Calculated properties

tetragonal Zr4NbFe5 (P4/mmm, #123) / r2SCAN / bulk modulus 141 GPa